First-principles data

[r2SCAN+rVV10] P4/mmm CoPt(101) on Fm-3m LaMg3(111): work of interfacial separation = 3.15 J/m2, shortest nearest-neighbor distance across the interface = 2.56 Å, work function of CoPt minus that of LaMg3 = 1.41 eV